DFT results

1. TaN in P-6m2, Mn solute, element-rich limits at μi = μi(pure element) or where a vacancy formation energy reaches zero, other compounds neglected: RPBE on r2SCAN geometries (remark: the same calculation in r2SCAN missed its lab check) equilibrium activation energy Q for diffusion via N vacancies in the Ta-rich limit, measured from its lowest-energy site 8.38 eV, equilibrium activation energy for diffusion by the N vacancy mechanism, relative to its most stable site (N-rich limit) 14.05 eV